Crystal  Symmetry  System  Theory  Remark  Result
Ni2CuZn3  P4/mmm  (1 1 0)-oriented surface, 3.8 Å thick film  DFT-PBEsol  -  mean distance to the nearest neighbour 2.430 Å; distance between the film's outermost nuclei 2.409 Å; shortest distance between two atoms 2.401 Å
CdZnSnO4  Pmc21  N incorporated on the O sublattice (site 1 of 4), 12.5% N doping  LDA+U  doubtful: the k-mesh, or the interpolation on it, may be too coarse  net spin moment of the cell 1.029 μB
IrRh2Al3  C2/m  Cd incorporated on the Al sublattice (next to 2 Ir and 6 Rh), 1 out of 12  DFT (LDA)  -  lattice constant a 4.217 Å; lattice constant b 12.64 Å; lattice constant c 2.980 Å; mean distance from the doped site to its 8 nearest neighbours 2.660 Å; change in volume per atom 1.880 %
SnGe2SeTe2  P3m1  (11-20)-oriented surface, 8.5 Å thick film  DFT-PBE  -  electron affinity 4.06 eV